Compound & Space group & Case & Method & Remark & Result \\
\hline
BiSbSeTe2 & R3m & - & DFT (LDA) & doubtful: the gap is so narrow that the bands may be crossed or inverted & theoretical band gap 0.12 eV \\
TaN & P63/mmc & (10-10) facet, film 5.1 angstroms in thickness & DFT-PBE & - & mean distance to the nearest neighbour 2.142 Å; distance between the film's outermost nuclei 3.821 Å; shortest distance between two atoms 2.128 Å \\